Computed values

Crystal; Symmetry; Case; Method; Result; lab value
Ta4NiSi; P4/mcc; -; r2SCAN+rVV10; "mass per unit volume 14.34 g/cc; cohesion energy 7.63 eV per atom; DOS at the Fermi level 0.69 per eV per atom"; -
ZrRhB; P6_3/mmc; -; r2SCAN meta-GGA; "mass per unit volume 7.80 g/cc; energy relative to the most stable decomposition products 385 meV/atom; cohesion energy 6.35 eV per atom; DOS at the Fermi level 0.94 per eV per atom"; -
MgMnCl4; P2/m; -; r2SCAN+rVV10; "mass per unit volume 2.74 g/cc; energy relative to the most stable decomposition products 1 meV/atom; cohesion energy 3.70 eV per atom"; -
LaMn4As12; Im-3; -; r2SCAN meta-GGA; "mass per unit volume 6.41 g/cc; energy relative to the most stable decomposition products 85 meV/atom; cohesion energy 3.36 eV per atom; DOS at the Fermi level 0.40 per eV per atom"; -
Ti4FeSi3; I4/mcm; non-spin-polarized; r2SCAN meta-GGA; "mass per unit volume 4.85 g/cc; cohesion energy 5.36 eV per atom; DOS at the Fermi level 0.414 per eV per atom"; -
Sr2CaSnS4; Pmn2_1; -; r2SCAN meta-GGA; "mass per unit volume 3.65 g/cc; energy relative to the most stable decomposition products 30 meV/atom; cohesion energy 4.54 eV per atom"; -
K3La2Ta3O12; P1; -; r2SCAN meta-GGA; "mass per unit volume 6.42 g/cc; cohesion energy 6.50 eV per atom"; -
CaAgBi; P63mc; -; r2SCAN meta-GGA; "mass per unit volume 7.42 g/cc; energy relative to the most stable decomposition products -26 meV/atom; cohesion energy 3.06 eV per atom"; -
FeV2S6; C2/m; -; r2SCAN meta-GGA; "mass per unit volume 3.49 g/cc; energy relative to the most stable decomposition products 97 meV/atom; cohesion energy 4.30 eV per atom; DOS at the Fermi level 0.10 per eV per atom"; -
manganous fluoride; Pmn2_1; -; r2SCAN+U; mass per unit volume 4.34 g/cc; MnF2 (P42/mnm): density = 3.98 g/cm³ (given as specific gravity)
Li2OsO4; I4_1md; -; r2SCAN meta-GGA; "mass per unit volume 6.85 g/cc; energy relative to the most stable decomposition products 44 meV/atom; cohesion energy 4.83 eV per atom"; -
Mn5Ge3N; P63/mcm; -; r2SCAN meta-GGA; "mass per unit volume 7.13 g/cc; energy relative to the most stable decomposition products 62 meV/atom; cohesion energy 3.85 eV per atom; DOS at the Fermi level 0.37 per eV per atom"; -
Zn4N2ICl; P2_1; -; DFT (PBE); "mass per unit volume 4.81 g/cc; energy relative to the most stable decomposition products 4 meV/atom; cohesion energy 2.57 eV per atom"; -
Pb2LuSbO6; R3; -; r2SCAN+rVV10; "mass per unit volume 9.58 g/cc; energy relative to the most stable decomposition products 10 meV/atom; cohesion energy 5.19 eV per atom"; -
CaAg3Al2; P6/mmm; -; r2SCAN meta-GGA; "mass per unit volume 5.87 g/cc; cohesion energy 3.22 eV per atom; DOS at the Fermi level 0.35 per eV per atom"; -
Y5Sb3; P6_3/mcm; -; DFT (PBE); "mass per unit volume 6.07 g/cc; energy relative to the most stable decomposition products -44 meV/atom; cohesion energy 4.60 eV per atom; DOS at the Fermi level 0.90 per eV per atom"; -